First-principles data

Cd5SeTe4 (space group I-4m2), neutral Se-on-Te antisite (site 2 of 2), 30-atom cell, from the pure elements by r2SCAN -> defect formation energy -0.34 eV
triclinic AlZn<sub>7</sub>S<sub>5</sub>Te<sub>3</sub> (space group P1), middle pair by PET-OMat-S (machine-learned potential) -> interaction energy of the pair (negative for attraction) 0.749 eV
MgGa<sub>2</sub>, (0001) surface slab, roughly 10 Å in thickness, outermost Ga sites occupied by In by rVV10 -> work function 4.25 eV
rhombohedral Y<sub>2</sub>IrNi<sub>3</sub> (space group R-3m), Au-on-Ir substitution (AuIr), site fraction 1/4 by r2SCAN -> density of states within about 0.4 eV of the Fermi level 0.753 states/eV per atom
(010) orthorhombic RbNbS<sub>3</sub> surface (space group Cmc2<sub>1</sub>), film 12.2 angstroms in thickness by r2SCAN (remark: doubtful: the gap is so narrow that the bands may be crossed or inverted) -> theoretical smallest direct gap 0.049 eV
ilmenite CdSnO<sub>3</sub> (space group R-3), Re-on-Cd substitution (ReCd), site fraction 1/8 by r2SCAN -> net spin moment of the cell 2.94 μB
(11-20) rhombohedral ZnSe surface (space group R3m), film 6.0 angstroms in thickness by HISS -> theoretical smallest direct gap 3.506 eV; vs experiment: bulk ZnSe (zincblende, F-43m): band gap 2.7 eV (298 K)
(11-20) hexagonal FeNiGe surface, film 8.0 angstroms in thickness by PBEsol (remark: not the ground state) -> surface energy 1.60 J/m2
MnFe4PtNi4 (space group P4mm), (110) surface, 3.6 Å film by PBEsol+DMFT -> theoretical band gap 0.00 eV
BaMg2FeH8 (space group P-3m1), (10-10) surface, 3.9 Å film by LDA -> electron affinity 2.58 eV
(110) tetragonal Hf<sub>4</sub>Pd surface (space group I4/mmm), film 9.0 angstroms in thickness by BLYP (remark: doubtful: it includes the strain energy of another functional's geometry) -> surface energy 1.36 J/m2
hexagonal YPd<sub>3</sub>Al<sub>2</sub> (space group P6<sub>3</sub>/mmc), Zn-on-Pd substitution (ZnPd) (4-fold site), site fraction 1/24 by PBEsol -> substitution energy 1.36 eV
orthorhombic Ta<sub>2</sub>VMn<sub>2</sub>Co (space group Cmcm) by SevenNet-0 (machine-learned potential) -> volume 13.5 Å³/atom
trigonal Ta<sub>5</sub>Mo<sub>4</sub> (space group P-3m1), Mn-on-Mo substitution (MnMo) (next to 8 Ta), site fraction 1/16 by r2SCAN+SOC -> density of states within about 0.4 eV of the Fermi level 0.759 states/eV per atom
Ga2Al4N3As3 (space group P3m1), Te substituting for As (next to 1 Al and 3 Ga), 1 in 9 by TASK -> density of states within about 0.4 eV of the Fermi level 0.099 states/eV per atom
monoclinic BaCuCoF<sub>6</sub> (space group C2) by HSE06 (remark: doubtful) -> theoretical widest gap near the Fermi level 3.292 eV
orthorhombic K<sub>2</sub>HfHF<sub>5</sub> (space group Amm2) by SevenNet-l3i5 (machine-learned potential) -> bulk modulus 47 GPa
SrIr<sub>4</sub>Ga<sub>2</sub>Ge<sub>4</sub>, (001) surface slab, film thickness ~9 Å, plane indexed on the ordered lattice, Sn replacing the outermost Ge atoms by mBEEF (remark: doubtful) -> density of states within about 0.2 eV of the Fermi level 0.354 states/eV per atom
(110) cubic MgRuRhSi surface (space group F-43m), film 10.5 angstroms in thickness by BEEF-vdW (remark: doubtful: it includes the strain energy of another functional's geometry) -> surface energy 1.76 J/m2
orthorhombic La<sub>3</sub>ZnO<sub>6</sub> (space group Cmc2<sub>1</sub>), Ga-on-Zn substitution (GaZn), site fraction 1/4 by PBEsol -> density of states within about 0.4 eV of the Fermi level 0.797 states/eV per atom
(110) tetragonal TiRuPtAl surface (space group P4mm), film 4.4 angstroms in thickness by r2SCAN -> surface energy 1.82 J/m2
Cs2Ga2As2O (space group C2/m), (110) surface, 7.6 Å film by HISS+SOC -> theoretical band gap 2.16 eV
rhombohedral KOsF<sub>6</sub> (space group R-3) by HSE06 -> theoretical band gap 3.69 eV
(010) monoclinic In<sub>3</sub>P<sub>2</sub>As surface (space group Cc), film 6.3 angstroms in thickness by r2SCAN -> surface energy 0.69 J/m2